Computed values

isolated Ne⁰–Kr⁰ atom pair, lowest electronic state found, relative to the separate atoms | scalar-relativistic CCSD(T) (remark: the same calculation in r2SCAN missed its lab check on noble gases' repulsion below 80 eV) | pair interaction energy at an interatomic distance of 0.45 Å: 1010.0 eV | pair interaction energy at an interatomic distance of 0.5 Å: 756.4 eV | pair interaction energy at an interatomic distance of 0.6 Å: 446.3 eV | pair interaction energy at an interatomic distance of 0.7 Å: 264.8 eV | pair interaction energy at an interatomic distance of 0.8 Å: 159.0 eV | pair interaction energy at an interatomic distance of 0.9 Å: 99.06 eV
isolated Mg⁰–Xe⁰ atom pair, lowest electronic state found, relative to the separate atoms | scalar-relativistic Hartree-Fock (remark: not checked against measurements) | pair interaction energy at an interatomic distance of 3 Å: 0.695 eV | pair interaction energy at an interatomic distance of 3.25 Å: 0.436 eV | pair interaction energy at an interatomic distance of 3.5 Å: 0.270 eV | pair interaction energy at an interatomic distance of 3.75 Å: 0.165 eV | pair interaction energy at an interatomic distance of 4 Å: 0.099 eV
isolated Na⁰–Hg⁰ atom pair, lowest electronic state found, relative to the separate atoms | scalar-relativistic LDA (remark: not checked against measurements) | pair interaction energy at an interatomic distance of 1.2 Å: 48.20 eV | pair interaction energy at an interatomic distance of 1.3 Å: 31.96 eV | pair interaction energy at an interatomic distance of 1.4 Å: 21.39 eV | pair interaction energy at an interatomic distance of 1.5 Å: 14.50 eV | pair interaction energy at an interatomic distance of 1.6 Å: 9.915 eV | pair interaction energy at an interatomic distance of 1.8 Å: 4.681 eV
isolated Al⁰–Sb⁰ atom pair, lowest electronic state found, relative to the separate atoms | scalar-relativistic MP2 (remark: not checked against measurements) | pair interaction energy at an interatomic distance of 0.2 Å: 11640.2 eV | pair interaction energy at an interatomic distance of 0.25 Å: 7178.1 eV | pair interaction energy at an interatomic distance of 0.3 Å: 4779.7 eV | pair interaction energy at an interatomic distance of 0.35 Å: 3330.4 eV | pair interaction energy at an interatomic distance of 0.45 Å: 1697.8 eV | pair interaction energy at an interatomic distance of 0.5 Å: 1254.9 eV
an isolated pair of neutral Sc and Pt atoms, lowest electronic state found, relative to the separate atoms | scalar-relativistic Hartree-Fock (remark: not checked against measurements; lacks spin-orbit coupling, which matters here) | pair interaction energy at an interatomic distance of 1 Å: 146.8 eV | pair interaction energy at an interatomic distance of 1.1 Å: 91.26 eV | pair interaction energy at an interatomic distance of 1.2 Å: 56.89 eV | pair interaction energy at an interatomic distance of 1.3 Å: 35.34 eV | pair interaction energy at an interatomic distance of 1.4 Å: 21.59 eV | pair interaction energy at an interatomic distance of 1.5 Å: 12.97 eV
isolated V⁰–Ag⁰ atom pair, lowest electronic state found, relative to the separate atoms | scalar-relativistic r²SCAN (remark: not checked against measurements) | pair interaction energy at an interatomic distance of 0.25 Å: 11028.8 eV | pair interaction energy at an interatomic distance of 0.3 Å: 7167.3 eV | pair interaction energy at an interatomic distance of 0.35 Å: 4815.6 eV | pair interaction energy at an interatomic distance of 0.4 Å: 3365.2 eV | pair interaction energy at an interatomic distance of 0.45 Å: 2421.2 eV | pair interaction energy at an interatomic distance of 0.5 Å: 1789.6 eV
isolated B⁰–In⁰ atom pair, lowest electronic state found, relative to the separate atoms | scalar-relativistic Hartree-Fock (remark: not checked against measurements) | pair interaction energy at an interatomic distance of 0.4 Å: 974.0 eV | pair interaction energy at an interatomic distance of 0.45 Å: 720.5 eV | pair interaction energy at an interatomic distance of 0.5 Å: 546.0 eV | pair interaction energy at an interatomic distance of 0.6 Å: 316.7 eV | pair interaction energy at an interatomic distance of 0.7 Å: 185.3 eV | pair interaction energy at an interatomic distance of 0.8 Å: 112.2 eV
isolated Ge⁰–Mo⁰ atom pair, lowest electronic state found, relative to the separate atoms | scalar-relativistic LDA (remark: not checked against measurements) | pair interaction energy at an interatomic distance of 2.2 Å: -2.920 eV